DFT results

* YGeSbO5 (Pbca): r2SCAN hole mass (along b) 2.6 m_e, hole mass (along c) 3.5 m_e, hole mass (along a) 12 m_e
* K3HoSi2O7 (P63/mcm): r2SCAN electron mass (in the ab plane) 0.61 m_e, electron mass (along c) 0.51 m_e
* Sc6Rh2Pd (Fmmm): r2SCAN net magnetic moment 0.37 μB per atom
* ScNpO4(OH)2 (P-1): r²SCAN shifted to the HSE06 gap onset of direct absorption at 1 per μm 3.28 eV, theoretical onset above band gap 0.29 eV, onset of direct absorption at 10 per μm 4.27 eV, direct absorption at 589 nm 0.00 per μm, efficiency of an ideal solar cell 0.5 μm thick by direct absorption 2.2 %
* HfIrPdZn (F-43m), 193Ir Mössbauer spectroscopy: r2SCAN isomer shift against Ir metal (Ir) 1.04 mm/s, quadrupole splitting (Ir) 0.00 mm/s
* La2IrBr (R-3m): r²SCAN+rVV10 states at the Fermi level per eV per atom of its element (La 5d) 0.43, states at the Fermi level per eV per atom of its element (La 4f) 0.048, states at the Fermi level per eV per atom of its element (Ir 5d) 0.046, states at the Fermi level per eV per atom of its element (Br 4p) 0.017
* Mg6RhPd (I4/mmm): r2SCAN interband ε2 (0.5 eV) 84, interband ε2 (0.75 eV) 48, interband ε2 (1 eV) 35, interband ε2 (1.25 eV) 31, interband ε2 (1.5 eV) 19, interband ε2 (2 eV) 14
* La12MgNi6 (Im-3): r2SCAN interband ε2 (3 eV) 12, interband ε2 (5 eV) 4.6
* Pd3ZnIn3 (R-3m): r2SCAN unscreened plasma energy of free electrons 7.24 eV, lowest plasmon 11.62 eV, plasmonic quality −ε1/ε2 at 633 nm 1.6, sunlight absorbed by an opaque piece 26 %, daylight through a 10 nm film 51 %, width of hyperbolic range 0.00 eV
* YRh4Ge6 (I-42m): r2SCAN absorption of a small sphere in water (400 to 700 nm) 9.4 μm²/μm³, absorption of a small sphere in water (700 to 1350 nm) 4.7 μm²/μm³
* C13H14N2O6S (P-1): r²SCAN+rVV10 mean electron effective mass 7.10 electron masses
* MgAs2Se4 (R-3m): r²SCAN+rVV10 energy above hull 52 meV/atom, cohesive energy 3.14 eV/atom, density 5.15 g/cm³
* LaYZnGa (F-43m): r2SCAN electrons per atom (filled shells, La 5d) 2.6, band centre from the Fermi level (filled shells, La 5d) -1.87 eV, electrons per atom (filled shells, La 4f) 0.2, band centre from the Fermi level (filled shells, La 4f) -0.95 eV, electrons per atom (filled shells, Y 4d) 2.0, band centre from the Fermi level (filled shells, Y 4d) -1.67 eV
* TlAgHgF6 (P42nm): r2SCAN formation energy -1.66 eV per atom
* Nd4Mg3Co2 (P2/m): r2SCAN volume 26.0 Å³ per atom
* Rb2SnH4 (P21/m): r2SCAN mean electron effective mass 0.99 electron masses